Calculated properties

In substituting for Si in beta-trisilicon tetranitride (in the q = -1 charge state) was studied in DFT-r2SCAN, where its In–N distance to the 3 nearest N neighbors equals 2.02 angstrom, its In–N bond-stretching stiffness for each of the 3 N atoms closest to In equals 14.9 eV/Å², its 4th shortest In–N interatomic distance equals 2.04 angstrom and its bond-stretching force constant k between In and its 4th closest N atom equals 13.7 eV/Å².
Within DFT-HSE06, wurtzite InN (space group P63mc) is found to have an In–N distance to the 4 nearest N neighbors of 2.16 angstrom and an In–N bond-stretching stiffness for each of the 4 N atoms closest to In of 6.9 eV/Å².
Within DFT-r2SCAN, In on Ga's site in wurtzite GaN (space group P63mc) (neutral) is found to have an In–N distance to the 3 nearest N neighbors of 2.11 angstrom, an In–N bond-stretching stiffness for each of the 3 N atoms closest to In of 9.9 eV/Å², a 4th shortest In–N interatomic distance of 2.12 angstrom and a bond-stretching force constant k between In and its 4th closest N atom of 9.4 eV/Å².